## (20-1)-oriented monoclinic Sn<sub>2</sub>Zn<sub>2</sub>As<sub>3</sub>P surface (space group C2, No. 5)
r²SCAN+rVV10 results
surface energy σ: 0.84 J/m2

## orthorhombic GaGd<sub>3</sub>O<sub>6</sub> (space group Cmc2<sub>1</sub>, No. 36)
HSE06 results
calculated minimum vertical gap between the valence and conduction bands: 5.43 eV

## (100)-oriented half-Heusler BiNiY surface, NSP calculation
PBEsol results
surface energy σ: 1.27 J/m2

## triclinic Ga<sub>2</sub>Cu<sub>13</sub> (space group P-1, No. 2)
r2SCAN results
bulk modulus B<sub>0</sub>: 154 GPa

## CuCrS2 (space group R3m), (10-11) surface
r2SCAN results
remark: may be polar
surface energy σ: 0.73 J/m2

## RbCuO2 (space group Cmcm)
r²SCAN+U results
shear modulus G: 16 GPa
Young's modulus E: 42 GPa

## rhombohedral CrTlS<sub>2</sub> (space group R3m, No. 160), double counting: fixed, bands: r2scan, kelvin: 600
r²SCAN+DMFT at 600 K with a fixed double counting, paramagnetic results
largest PM-state long-lived site magnetic moment along one axis calculated with DMFT: 3.08 μ_B

## BaCaGe (space group Pnma)
HSE06 results
calculated electronic band gap: 0.67 eV

## cubic Rh<sub>7</sub>Y<sub>4</sub>As<sub>6</sub> (space group Im-3m, No. 229)
r2SCAN results
shear modulus G: 64 GPa
Young's modulus E: 168 GPa

## (111)-oriented tetragonal Fe<sub>3</sub>B<sub>2</sub> surface (space group P4/mbm, No. 127)
PBEsol results
surface energy σ: 2.98 J/m2

## V3Te2 (space group I4/mmm)
PBEsol+DMFT at 600 K with a fixed double counting results
smaller of the magnetic-ion shares of the valence and conduction band edge states in DMFT, taken as 0 when no gap exists or a wide band sets it: 0.00 %

## (21-30)-oriented wurtzite ZnTe surface
r²SCAN+rVV10 results
surface energy σ: 0.40 J/m2
expt.: ZnTe (F-43m): surface energy 0.56 J/m² ((110) face, fracture energy, fracture experiments)